Simulation summary

We ran DFT-PBEsol on monoclinic Ba4TeI4 [C2/m, monoclinic] and found that its mean density of states in a window of roughly ±0.2 eV centred on EF is 0.420 states/eV per atom.
We ran DFT-PBEsol on tetragonal MnFeCoPt [P4mm, tetragonal] and found that its E_form is 0.01 eV/atom.
When O substituting for F (site 4 of 6) in MgBi2F12 [P-1] (1 in 24) is calculated with vdW-DF, the cell spin magnetic moment is 1 μ_B and the largest single-site spin moment (m_max) is 0.957 μ_B.
We ran DFT-PBEsol on tetragonal Lu2SnTe [I-42d, tetragonal] (remark: doubtful: the gap is so narrow that the bands may be inverted) and found that its directional harmonic mean hole mass ⟨1/mh*⟩⁻¹ is 0.373 m_0.
When a substitutional indium impurity at the zinc site in orthorhombic Zn2MnPN4 [Fmm2, orthorhombic] (1/8 substitution) is calculated with SevenNet-0 (machine-learned potential), the energy of substitution is 0.56 eV.
When LaAlPbGe [P3m1] is calculated with HSEsol, the mean density of states in a window of roughly ±0.4 eV centred on EF is 0.377 states/eV per atom and the largest normal-mode wavenumber at the simulation cell's Brillouin-zone center is 294.1 1/cm.
When tetragonal Fe4Pt2Pd2GaSi2Ge [I4mm, tetragonal] is calculated with LAK, the net magnetization is 0.79 μB/atom.
When a neutral vacancy on the tin sublattice in tetragonal NbPt6Sn [P4/mmm, tetragonal] (supercell size: 32 atoms, reference: pure elements) is calculated with DFT-PBEsol, the ΔEf is 0.96 eV.
When trigonal PuTa2Rh9 [P-3m1, trigonal] is calculated with PBEsol+SOC (remark: doubtful: the cells may be in different spin or electronic states, so their differences needn't come from the stated change), the PuRh3–TaRh3 mixing energy (Pm-3m endmembers as reference) is -15.70 meV per atom.
We ran mBJ on a substitutional antimony impurity at the tin site in monoclinic Si5Ge4Sn [C2, monoclinic] (25% Sb substitution) and found that its calculated HOMO-LUMO gap is 0.000 eV.
We ran r2SCAN+D3(BJ) on rhombohedral Zr3S2Te4 [R3, rhombohedral] and found that its mean density of states in a window of roughly ±0.4 eV centred on EF is 0.198 states/eV per atom.
When Br substituting for As (6-fold site) in WAs2 [C2/m] (12.5% Br) is calculated with DFT-r2SCAN, the unit cell dimension a is 9.316 Å, the unit-cell parameter b is 3.489 Å, the c-axis length is 7.503 Å, the average bond length at the dopant site (6 nearest neighbors) is 2.791 Å and the relative change in mean atomic volume is 4.620 %.
We ran vdW-DF2 on neutral nickel on the cobalt site in orthorhombic Rb2Co2NiS4 [Fmmm, orthorhombic] (36 atoms per supercell) and found that its cell spin magnetic moment is 7.001 μ_B and its largest single-site spin moment (m_max) is 0.900 μ_B.
We ran DFT-HSE06 on tetragonal TaMn4Al3(110) [P4/mmm, tetragonal] (film thickness 6.3 Å) and found that its net magnetization is 1.73 μB/atom.
We ran DFT-HSE06 on triclinic Ti2Co3NiSi3Ge [P1, triclinic] and found that its E_form is -0.41 eV/atom.
We ran DFT-r2SCAN on a substitutional bismuth impurity at the rhenium site in a sheet of ZrReSe4 (1/6 substitution) and found that its electron work function is 5.50 eV.
We ran vdW-DF2 on a substitutional barium impurity at the lanthanum site in monoclinic LaPbO2Cl [P21/m, monoclinic] (1/6 substitution) (remark: doubtful: it includes the strain energy of another functional's geometry) and found that its energy of substitution is 3.39 eV.
When RbLiH2Cl4 [I222] is calculated with PET-MAD-S 1.6 (machine-learned potential), the compression modulus is 15 GPa.
When the (010) surface of Hf3Rh2PdGaAl2 [Amm2] (6.2 Å film) is calculated with DFT-PBEsol, the electron work function is 4.22 eV.
When a two-dimensional structure of monoclinic CaTlI3 [P21/m, monoclinic] (3L) is calculated with r2SCAN+rVV10, the cleaving energy is 0.24 J/m^2.
We ran r2SCAN+SOC on hexagonal AuIn(10-10) [P63/mmc, hexagonal] (film thickness 3.7 Å) (remark: doubtful: it includes the strain energy of another functional's geometry) and found that its surface energy per unit area is 0.66 J/m^2.
When tetragonal TaWN [P4/nmm, tetragonal] is calculated with DFT-r2SCAN, the unit cell dimension a is 3.080 Å, the c-axis length is 7.854 Å, the mass density is 16.88 g/cm³, the average nearest-neighbour interatomic distance is 2.194 Å and the minimum atomic pair distance r_min is 2.189 Å.
We ran TASK on tetragonal TiPtAu(110) [I4mm, tetragonal] (film thickness 9.4 Å) and found that its mean density of states in a window of roughly ±0.2 eV centred on EF is 0.471 states/eV per atom.
When a substitutional zinc impurity at the gallium site in cubic Mo4GaSe8 [F-43m, cubic] (1/4 substitution) is calculated with AM05, the mean density of states in a window of roughly ±0.4 eV centred on EF is 0.544 states/eV per atom, the spin polarization around the Fermi energy is -9.72 %, the cell spin magnetic moment is 4.295 μ_B and the largest single-site spin moment (m_max) is 0.254 μ_B.
We ran PBEsol+DMFT on a neutral chromium interstitial in cubic K2NaCrH6 [Fm-3m, cubic] (30 atoms per supercell) and found that its max. long-lived d moment (PM state) is 4.411 μ_B and its largest equal-time local magnetic moment of any d shell is 4.477 μ_B.
We ran SOGGA on rhombohedral CdIn4As4Se(11-20) [R3m, rhombohedral] (film thickness 6.5 Å) and found that its ionisation energy is 4.92 eV.
We ran SevenNet-l3i5 (machine-learned potential) on monoclinic MnRuRh2Ga2 [Cm, monoclinic] and found that its E_form is -0.44 eV/atom.
When neutral nickel on the selenium site in triclinic NiSe2V2O10 [P-1, triclinic] (30 atoms per supercell) is calculated with OFR2, the calculated HOMO-LUMO gap is 0.127 eV.
When the (100) surface of BiF3 [Pnma] (16.3 Å film) is calculated with vdW-DF3-opt1, the E_vac − E_CBM is 3.24 eV.
We ran DFT-r2SCAN on orthorhombic LaBiTe(100) [Pnma, orthorhombic] (film thickness 4.0 Å) and found that its surface energy per unit area is 0.89 J/m^2.
When the (311) surface of CrRh3 [Pm-3m] (4.5 Å film) is calculated with PBEsol+SOC, the mean density of states in a window of roughly ±0.2 eV centred on EF is 1.233 states/eV per atom, the largest single-site spin moment (m_max) is 1.025 μ_B and the highest atom-resolved orbital moment mL in absolute value is 0.016 μ_B.
When orthorhombic MgRuGa(100) [Amm2, orthorhombic] (film thickness 10.5 Å) is calculated with DFT (LDA), the electron work function is 4.44 eV.